DFT results

Compound; System; Theory; Remark; Result
amorphous HfO2 with 6.7 F per nm²; "reaction MoO2Cl2 → MoO2Cl* + Cl* at a full inhibitor layer of (dimethylamino)trimethylsilane (bound by SiMe3(NMe2) + F* → C2H6N* + SiC3H9F; 2.5 per nm²), 1.19 nm² cell"; HSE06-D3(BJ)//r²SCAN+rVV10; "not checked against measurements; one patch of a glass that a learned potential made; the slab has a lower form"; ΔE, separated reactants → adsorbed products -1.37 eV
bare TiN(100) slab; "reaction Ru(acac)2(CO)2 → C12H13O6Ru* + H* (by C-H scission, with the H going to the surface's N; Ru(acac)2(CO)2 = bis(acetylacetonato)dicarbonylruthenium) at a full inhibitor layer of aniline (bound by aniline → C6H6N* + ½ H2; 4.5 per nm²), less one molecule per cell,, 1.78 nm² surface unit cell"; rev-vdW-DF2//r²SCAN+rVV10; "not checked against measurements; an unconfirmed saddle"; "ΔETS (vs. separated reactants) 1.35 eV; Ea from the adsorbed state 1.99 eV; shift of the transition-state energy by the inhibitor, inhibited less uninhibited surface, each at its best site 2.88 eV"
amorphous SiO₂ with 4.1 OH/nm²; "reaction O-H* + MoO2Cl2 → O-MoO2Cl* + HCl at a full inhibitor layer of (dimethylamino)dimethyl(octyl)silane (bound by SiMe2(nOct)(NMe2) + H* → SiC10H23* + C2H7N; 2.8 per nm²), less one molecule per cell,, 1.45 nm² surface unit cell"; r²SCAN+rVV10; "not checked against measurements; one patch of a glass that a learned potential made; the reference layer relaxed to a lower form; the slab has a lower form"; "ΔETS (vs. separated reactants) 0.29 eV; Ea from the adsorbed state 0.91 eV; ΔE, separated reactants → adsorbed products 0.22 eV; reaction energy from the separated reactants to the separated products 0.24 eV"
pristine Ru(0001); "reaction [C2H3O2]* + Ru(acac)2(CO)2 → [C2H3O2]Ru(acac)2(CO)* + CO (Ru(acac)2(CO)2 = bis(acetylacetonato)dicarbonylruthenium) at a full inhibitor layer of acetic acid (bound by AcOH → C2H3O2* + ½ H2; 7.6 per nm²), less one molecule per cell,, 1.57 nm² surface unit cell"; optB88-vdW//r²SCAN+rVV10; not checked against measurements; ΔE, separated reactants → adsorbed products 0.82 eV
bare W(110); "reaction HfCl4 → HfCl3* + Cl* at a full inhibitor layer of (3-aminopropyl)triethoxysilane (bound by APTES → SiC7H18NO2* + C2H5O*; 1.3 per nm²), 1.48 nm² cell"; optB88-vdW//r²SCAN+rVV10; "not checked against measurements; the inhibitors move aside, over an unknown barrier; the reference layer relaxed to a lower form"; ΔE, separated reactants → adsorbed products -1.23 eV
pristine Cu(111); reaction SiMe2Cl2 → SiMe2Cl* + Cl* (SiMe2Cl2 = dichlorodimethylsilane), 0.88 nm² surface unit cell; rev-vdW-DF2//r²SCAN+rVV10; not checked against measurements; ΔE, separated reactants → adsorbed products -0.70 eV